According to r2SCAN, P1 Sb3 Zr5 [P63/mcm, hexagonal] has a unit cell dimension a of 8.521 Å and a unit cell dimension c of 6.011 Å.

According to HSE06, the point defect Cu(Ta) in double perovskite strontium aluminum tantalate [Fm-3m, cubic] (25% Cu) has a unit cell dimension a of 7.731 Å, a mean dopant-site bond length (CN = 6) of 1.879 Å and an atomic volume change ΔΩ/Ω_0 of -1.848 %.

According to PBEsol, Co2 Cu3 Ni2 [Cm, monoclinic] has a unit cell dimension a of 4.282 Å, a unit-cell edge length b of 2.471 Å, a unit cell dimension c of 14.31 Å, a theoretical density of 9.390 g/cc, a nearest-neighbor distance averaged over all atoms of 2.438 Å and a mean bond length at the Cu site for 12-fold coordination of 2.493 Å.

At the r2SCAN level, the point defect Ga(Zn) (site 2 of 4) in Hg1 S1 Se2 Zn2 [Pm, monoclinic] (1 in 8) shows a unit cell dimension a of 7.030 Å, a unit-cell edge length b of 4.066 Å, a unit cell dimension c of 10.12 Å, a mean dopant-site bond length (CN = 4) of 2.438 Å and an atomic volume change ΔΩ/Ω_0 of 1.625 %.

According to r2SCAN, the point defect Rh(Zn) in LiNbO3-type zinc metagermanate (1 in 8) has a unit cell dimension a of 5.044 Å, a unit cell dimension c of 13.26 Å, a mean dopant-site bond length (CN = 3) of 2.022 Å and an atomic volume change ΔΩ/Ω_0 of 2.687 %.

At the r2SCAN level, Mg substituting for Pb in pyrite-type PbO2 [Pa-3] (25% Mg) shows a unit cell dimension a of 5.284 Å, a mean dopant-site bond length (CN = 6) of 2.122 Å and an atomic volume change ΔΩ/Ω_0 of -4.562 %.

At the r2SCAN level, Au3 Cu1 Zr2 [P4mm, tetragonal] shows a unit cell dimension a of 3.516 Å, a unit cell dimension c of 8.724 Å, a theoretical density of 12.89 g/cc, a nearest-neighbor distance averaged over all atoms of 2.816 Å and a mean bond length at the Zr site for 10-fold coordination of 2.891 Å.

According to r2SCAN, the point defect Cd(Bi) (site 1 of 3) in Bi3 In1 Se6 [P21/m, monoclinic] (16.7% Cd) has a unit cell dimension a of 12.77 Å, a unit-cell edge length b of 4.111 Å, a unit cell dimension c of 12.21 Å, a mean dopant-site bond length (CN = 6) of 2.843 Å and an atomic volume change ΔΩ/Ω_0 of -2.279 %.

At the r2SCAN level, Al1 Cu1 Hg2 Se4 [I-4, tetragonal] shows a unit cell dimension a of 5.918 Å and a unit cell dimension c of 11.53 Å.

At the r2SCAN level, the point defect Mg(Ga) (next to 3 N) in As1 Ga4 N3 [Cm, monoclinic] (1 in 16) shows a unit cell dimension a of 12.63 Å, a unit-cell edge length b of 3.327 Å, a unit cell dimension c of 5.943 Å, a mean dopant-site bond length (CN = 3) of 2.056 Å and an atomic volume change ΔΩ/Ω_0 of -0.053 %.

At the PBEsol level, Be3 Cd2 Se3 Te3 Zn1 [P31m, trigonal] shows a unit cell dimension a of 7.030 Å, a unit cell dimension c of 6.713 Å, a theoretical density of 5.415 g/cc, a nearest-neighbor distance averaged over all atoms of 2.365 Å and a minimum interatomic distance of 2.220 Å.

At the r2SCAN level, the point defect In(Au) in Ag1 Au2 Sr5 [Fmmm, orthorhombic] (1 in 8) shows a unit cell dimension a of 11.91 Å, a unit-cell edge length b of 11.90 Å, a unit cell dimension c of 15.78 Å, a mean dopant-site bond length (CN = 9) of 3.347 Å and an atomic volume change ΔΩ/Ω_0 of 1.590 %.